First-principles data

At the optB88-vdW//rev-vdW-DF2 level, AlH3(N(CH3)3) adsorbed on Al/Ni-terminated NiAl(110) precovered with 12.8 Al per nm² (0.94 nm² cell) (remark: the same calculation in rev-vdW-DF2 missed its lab check on clean surfaces) shows an adsorption energy ΔE_ads (exothermic negative) of -1.10 eV and a change in E_ads with respect to the pristine surface (positive = less strongly bound) of 0.73 eV.
According to r²SCAN+rVV10, F2 on the bare (101) surface of anatase TiO2 (coverage 0.86 per nm², intact) (remark: at best metastable, as a reacted form is lower in r2SCAN+rVV10) has a shortest bond from adsorbate F to surface Ti of 2.35 Å and a maximum change in F–F bond length upon adsorption of 0.043 Å.
According to DFT (r2SCAN), a free-standing (112) nanofilm (thickness 1.8 nm) of TaAs (tantalum arsenide) (I4_1md) (16 atomic layers, unlike faces with the top one Ta-terminated, 300 K, current along [1-10], by projection on atomic spheres) (remark: magnetic here, unlike the bulk, perhaps spuriously; functionals differ widely on its moments; very sensitive to the Fermi level) has a fraction of the ballistic conductance carried by layer 13 from the top (Ta) of 5.4 %, a fraction of the ballistic conductance carried by layer 14 from the top (As) of 1.2 %, a fraction of the ballistic conductance carried by layer 15 from the top (Ta) of 16.5 % and a fraction of the ballistic conductance carried by layer 16 from the top (As) of 1.7 %.
At the r²SCAN ΔSCF on HSE06 geometries level, a Si atom (bonded to 4 Si at 2.33 to 2.36 Å; 2.6 Å from the defect's centre; 6.5 Å into the Si from the interface) at interstitial H (charge -1; 9.1 Å into the Si from the interface) in a stack of Si(001)–SiO2 interface model 2 (remark: atoms' shifts narrowly missed their lab check; one small model of the interface; the frozen core made Si's shifts 12% too large in test molecules) shows a XPS binding-energy shift of Si 2p from the same atom's defect-free value of -0.57 eV.
At the rev-vdW-DF2//r²SCAN+rVV10 level, the reaction SiH2* → Si* + H2(g) (elimination from an adsorbed fragment; the group's H leaves with one of its own H atoms) bridging the two atoms of one dimer (Ge and Ge) on clean Ge(001)-(2×1) apart from the reaction site (2.56 nm² cell) (remark: not checked against measurements) shows an overall reaction energy, products separated of 1.02 eV, a reaction energy ΔE before by-product desorption, products adsorbed of 0.97 eV and an E_des (product) of 0.05 eV.
At the r²SCAN+rVV10 level, t-Hf0.25Zr0.75O2 (P42/nmc) (stress-free, one quasi-random Zr24Hf8O64 cell) shows a mean Hf charge state from Bader partitioning, positive for electron loss of 2.74 e, a mean Zr charge state from Bader partitioning, positive for electron loss of 2.70 e and a mean O charge state from Bader partitioning, positive for electron loss of -1.35 e.
At the HSE06 on r²SCAN geometries level, a Zn atom (bonded to 4 O; to 5 O without the defect; 2.11 Å from the defect) at an O vacancy (charge 0; the missing O was bonded to 3 In and 1 Zn; nearest metals In at 1.8 Å, In at 2.0 Å, Zn at 2.1 Å, In at 2.6 Å and Ga at 3.3 Å) in amorphous In-Ga-Zn oxide (In:Ga:Zn = 2:1:1) (remark: such values missed their lab check; a learned potential made the glass) shows a zinc-67 quadrupolar coupling C_Q of 15.3 MHz.
According to ωB97M-V without VV10//ωB97X-D3(BJ), gaseous SiCl3(NCO) (name: trichloro(isocyanato)silane) has a molecular dipole moment of 0.47 D.
According to r²SCAN+rVV10, Al(OEt)3 adsorbed on hydroxylated α-Al2O3(0001), with 15.3 bridging OH per nm² (coverage 0.73 per nm², intact) has a net Bader charge of the adsorbate of 0.05 e and a change in vacuum level on adsorption of 0.07 eV.
At the CCSD(T)//ωB97X-D3(BJ) level, the dissociative (e,2e) reaction of gas-phase AlCl yielding Al⁺ and atomic Cl (remark: not checked against measurements) shows a 0 K thermochemical threshold energy of 11.14 eV.
At the r²SCAN+rVV10//rev-vdW-DF2 level, the Mo adatom on C-precovered Mo(110) (8.9 C/nm²) (1.12 nm² cell) (remark: the same calculation in rev-vdW-DF2 missed its lab check on clean surfaces; the surface itself rearranges; the layer rearranges into a lower form than its reference; may include a further rebuilding of the surface) shows an E_form relative to bulk Mo of 0.02 eV and a change in E_ads with respect to the pristine surface (positive = less strongly bound) of -1.16 eV.
At the binary-encounter-Bethe (BEB) theory on Hartree-Fock orbitals with an ωB97M-V threshold level, gaseous NF2Cl (name: chlorodifluoroamine) (remark: not checked against measurements) shows a Maxwellian EII rate coefficient at kT_e = 2 eV of 4.1e-17 m³/s, a Maxwellian EII rate coefficient at kT_e = 3 eV of 4.8e-16 m³/s, a Maxwellian EII rate coefficient at kT_e = 5 eV of 4.3e-15 m³/s and a Maxwellian EII rate coefficient at kT_e = 10 eV of 3e-14 m³/s.
At the r²SCAN+rVV10//rev-vdW-DF2 level, the reaction WCp2* → W(Cp)* + (Cp)* on W(110) (remark: this method puts whole depositions too far uphill) shows a reaction energy relative to isolated adsorbed species, without coadsorbate interactions of 0.02 eV.
According to DFT (r2SCAN), an H atom (neighbours Ga at 1.59 Å (which has 3 O), Ga at 2.02 Å (4 O); nearest O at 2.73 and 2.74 Å) at an O vacancy holding two H (charge +1; as one H on metal and a hydroxyl; the missing O was bonded to 3 Ga; nearest metals Ga at 1.9 Å, Ga at 1.9 Å, Ga at 2.5 Å, Ga at 3.3 Å and Ga at 3.5 Å) in amorphous Ga2O3 (remark: a learned potential made the glass; this form is never the stable one in HSE06) has a s-like net spin within the atom's PAW radius of 0.001 electrons.
According to hybrid DFT (HSE06), interstitial Cr in c-silicon (in its lowest form at each charge) has a relaxation volume in charge state +1 with the Fermi level at the valence band maximum of 8.9 Å3, a charge-state +1 relaxation volume, Fermi level pinned to the conduction band edge of 6.0 Å3, a change in formation energy per unit tensile biaxial strain in the (001) plane for charge state +1 with the Fermi level at the valence band maximum of -68 meV/% and a strain derivative of the defect formation energy under uniaxial tension along [110], charge state +1, Fermi level at the VBM of -32 meV/%.
According to HSE06 on r²SCAN geometries, an O atom (bonded to 1 In and 2 Ga; 3.04 Å from the defect) at an O vacancy holding one H (charge +1; as H on metal; the missing O was bonded to 2 In, 1 Ga and 1 Zn; nearest metals Ga at 1.9 Å, Zn at 2.5 Å, In at 2.7 Å, In at 3.1 Å and In at 3.6 Å) in amorphous mixed oxide of indium, gallium and zinc in the atomic proportions 3:2:1 (remark: such values missed their lab check; a learned potential made the glass; the sign means little, as η is near 1) has a ¹⁷O quadrupole coupling constant (C_Q) of 4.14 MHz.